At the r2SCAN + SOC level, electron carriers in lanthanum titanium phosphide (La3TiP5) in P6_3/mcm, No. 193 (remark: The undoped crystal's own electrons and holes change the coefficient by 10 μV/K or more up to 10²¹ per cm³ at 300 K, up to 10²¹ at 600 K and up to 10²¹ at 900 K, and the second set's often at heavier doping and lower temperature too. Those values, of which some even have their sign reversed, hang on the overlap, and on giving electrons and holes the same relaxation time. r2SCAN can close a real gap. HSE06 gives these bands no gap) shows a Seebeck coefficient at 600 K (doping 1e+18 per cm³) of 20 μV/K, a Seebeck coefficient at 600 K (doping 1e+19 per cm³) of 20 μV/K, a Seebeck coefficient at 600 K (doping 1e+20 per cm³) of 20 μV/K and a Seebeck coefficient at 600 K (doping 1e+21 per cm³) of 23 μV/K. At the DFT-r2SCAN level, ZnGaON in Pmc21 (at 600 K) shows a lattice thermal conductivity within one 100 nm grain (a) of 10 W/(m K), a lattice thermal conductivity within one 100 nm grain (b) of 7.7 W/(m K) and a lattice thermal conductivity within one 100 nm grain (c) of 8.4 W/(m K). According to r2SCAN+U, Fe6OF11 in Cm (remark: without LO-TO splitting) has a highest zone-center phonon frequency of 714 cm-1. According to DFT-r2SCAN, Pb2O3 in P21/c (at 300 K) has a frequency below which heat is carried in 100 nm grains (50%) of 43 cm-1 and a frequency below which heat is carried in 100 nm grains (90%) of 286 cm-1. According to r2SCAN+rVV10, antarcticite (CaCl2·6H2O) has an energy above hull of 0.0 meV/atom, a cohesive energy of 3.72 eV/atom and a density of 1.80 g/cm³. As measured, CaCl2·6H2O (P321) has a density of 1.71 g/cm³ (antarcticite, specific gravity). At the DFT-r2SCAN level, Sr2BiIn3O8 in R3m shows a largest longitudinal e of 0.80 C/m², a largest longitudinal d of 8.1 pC/N, a largest shear d of 15.7 pC/N, a size of hydrostatic d of 4.7 pC/N, a largest longitudinal g of 79.8 mV m/N and a largest thickness coupling k2 of 5.2 %. At the DFT-r2SCAN level, Nb7B4C4 in Immm shows a percent change of axes for 1 percent of volume (a) of 0.32, a percent change of axes for 1 percent of volume (b) of 0.33 and a percent change of axes for 1 percent of volume (c) of 0.35. According to DFT-r2SCAN, sodium lithium yttrium fluoride (NaLiY2F8) in Cmcm, No. 63 (remark: has imaginary modes) has a most imaginary phonon frequency of -54 cm-1, a highest phonon frequency of 585 cm-1 and a highest longitudinal phonon frequency at gamma of 585 cm-1.